DFT results

We ran CHGNet 0.3.0 (machine-learned potential) on FeCoB₂ in Pmn2₁ (+1.5% axial strain in the [010] direction) and found that its volume is 7.9 Å³ per atom.
We ran DFT-PBE on TiSi₄C₅ in I4̄m2 (remark: doubtful) and found that its mean electronic relative permittivity is 9.134 and its long-wavelength refractive index (mean over directions) is 3.022.
When MnVO3 in R-3 (on the lattice of MnNiO3) is calculated with DFT-HSE06, the largest spin moment on one atom is 3.844 μB.
When D03 Fe₃Ga is calculated with PW91, the net moment is 1.49 μB per atom.
When HfNb2MoN4 in P2/m (+1% biaxial strain in the (001) plane) is calculated with DFT-PBEsol, the density of states within about 0.2 eV of the Fermi level is 0.288 states/eV per atom, the energy relative to the unstrained cell is 4.062 meV/atom and the mean in-plane stress, positive in tension is 6.201 GPa.
When Pb₂BiTaO₆ in P4/mmm is calculated with DFT-PBEsol, the volume is 15.0 Å³ per atom.
When Te₆O₁₁Br₂ in Cmcm (shear strain of +3% between the [001] and [010] directions) is calculated with DFT-r2SCAN, the hole mass (harmonic mean over directions) is 1.143 m_e, the energy relative to the unstrained cell is 1.143 meV/atom and the shear stress is 0.706 GPa.
We ran DFT-PBE on Ca₃Mn₂O₇ in Cmcm (-2.4% axial strain in the [001] direction) and found that its net moment is 0.50 μB per atom.
When V3Mn3GeSi2 in Ima2 is calculated with DFT-PBE, the lattice constant a is 6.812 Å, the lattice constant b is 10.70 Å and the lattice constant c is 6.270 Å.
When ordered HgS₀.₅Se₀.₅ in P6₃mc is calculated with Stillinger-Weber (force field), the shear modulus (Hill average) is 21.31 GPa, the Young's modulus (Hill average) is 57.10 GPa, the elastic constant C11 is 89.69 GPa, the elastic constant C12 is 46.79 GPa, the elastic constant C13 is 42.07 GPa and the elastic constant C33 is 93.52 GPa.
We ran PBEsol+D3(BJ) on ordered In₀.₅Ga₀.₅N in P3m1 (-1% axial strain in the [112̄0] direction) and found that its volume is 13.3 Å³ per atom.
We ran DFT-r2SCAN on HfZrTi2O8 in P2 and found that its hole mass (harmonic mean over directions) is 1.665 m_e.
When rutile-type ZrO₂ (+3.6% equibiaxial strain in (001)) is calculated with DFT-PBEsol, the lattice constant a is 5.028 Å, the lattice constant c is 3.177 Å, the density is 5.095 g/cm³, the mean distance to the nearest neighbour is 2.104 Å, the shortest distance from O to its first shell of neighbours is 2.104 Å and the longest distance from O to its first shell of neighbours is 2.176 Å. Experiment gives unstrained ZrO2 (phase not stated) a density of 6.1 g/cm³ (structural zirconia ceramic).
When WTaIrPt in Pmm2 (under 4 GPa pressure) is calculated with DFT-r2SCAN, the lattice constant a is 2.779 Å, the lattice constant b is 4.529 Å, the lattice constant c is 4.886 Å, the density is 20.30 g/cm³, the mean distance to the nearest neighbour is 2.751 Å and the shortest distance from Ta to its first shell of neighbours is 2.754 Å.
When WMoO4 in P-6m2 is calculated with PET-MAD-S 1.6+D3(BJ) (machine-learned potential), the volume is 11.6 Å³ per atom.
When LaSiGeTaO₈ in I4̄m2 is calculated with SCAN, the theoretical smallest direct gap is 3.591 eV.
We ran DFT (LDA) on TaSiC₂ in P3m1 (-1.5% axial strain in the [112̄0] direction) and found that its lattice constant a is 3.179 Å, its lattice constant c is 16.44 Å, its density is 8.143 g/cm³, its mean distance to the nearest neighbour is 1.944 Å, its shortest distance from Ta to its first shell of neighbours is 2.021 Å and its longest distance from Ta to its first shell of neighbours is 2.140 Å.
When Ba₃Sn₂ in P4₃2₁2 (-1.5% axial strain in the [001] direction) is calculated with DFT (LDA), the hole mass (harmonic mean over directions) is 0.790 m_e, the energy relative to the unstrained cell is 1.439 meV/atom and the uniaxial stress, positive in tension is -0.809 GPa.
When Zr₃NbC₄ in R3̄m (+2.4% axial strain along [11̄00] at fixed cross-section) is calculated with vdW-DF-cx, the density of states within about 0.2 eV of the Fermi level is 0.277 states/eV per atom.
When HfCl₄ in P2/c (+2% axial strain along [100] at fixed cross-section) is calculated with PBE+D3(BJ), the energy relative to the unstrained cell is 0.221 meV/atom and the uniaxial stress, positive in tension is 0.325 GPa.
When cubic CsPbBr₃ in Pm3̄m is calculated with DFT-PBE, the mean electron mass is 0.22 electron masses.
We ran DFT-PBEsol on La₂ScTa in Pmm2 and found that its density of states within about 0.2 eV of the Fermi level is 1.321 states/eV per atom and its mean Fermi velocity is 2.431 10⁵ m/s.
We ran MACE-MPA-0+D3(BJ) (machine-learned potential) on BaSrTi₂O₆ in Fm3̄m (+3% equibiaxial strain in (001)) and found that its volume is 13.0 Å³ per atom.
When MgZnSn₂O₆ in Cm is calculated with rigid-ion Morse (force field), the lowest optical phonon at the zone centre (negative if imaginary) is 110.3 cm⁻¹.